We ran r2SCAN+rVV10 on the (010) surface of Cs4RuO4 (C2/m) (6.6 Å film) and found that its largest on-site spin moment is 1.034 Bohr magnetons.
We ran r²SCAN on tetragonal Li₄SSe (P4/mmm) and found that its computed minimum direct band gap is 3.576 eV.
When a neutral vacant Ge site (site 4 of 8) in triclinic Ge₈SSe₆Te (P1) (relative to the pure elements, supercell of 32 atoms) is calculated with PET-MAD-S 1.6 (machine-learned potential), the defect formation enthalpy ΔHf is -0.18 eV.
We ran HSE06 on a (101̄0)-oriented surface of hexagonal Pt₅Al (P6̄2m) (16.6 Å slab) and found that its computed bandgap energy is 0.00 eV.
When W-site Ni (site 2 of 2) in monoclinic WO₃ (P2₁/c) (substitution level 1/8) is calculated with GGA-PBEsol (remark: doubtful: the moment doesn't fit the electron count, so bands are partly filled on this k-mesh), the total spin magnetic moment of the cell is 1.778 Bohr magnetons and the largest on-site spin moment is 0.731 Bohr magnetons.
We ran HSE06 on a (001)-oriented surface of orthorhombic Ba₂SeTe (Pmmn) (9.6 Å slab) and found that its ionization potential is 4.55 eV.
We ran mBEEF on C-site Ga in rhombohedral B₆C (R3̄m) (substitution level 1/8) and found that its density of states within about 0.4 eV of the Fermi energy is 0.066 states/eV per atom.
We ran r²SCAN on a (001)-oriented surface of scheelite-type ScVO₄ (I4₁/a) (5.3 Å slab) and found that its ionization potential is 8.18 eV.